PET-OMAD-S (machine-learned potential) run on Al2SeS [R3m] finished: minimum optical phonon frequency ω_min at the Γ point (imaginary modes negative) = 67.64 cm-1
r2SCAN run on Sn3SiGe4 [Amm2], +1% biaxial strain in the (100) plane, other dimensions held finished: minimum optical phonon frequency ω_min at the Γ point (imaginary modes negative) = 47.41 cm-1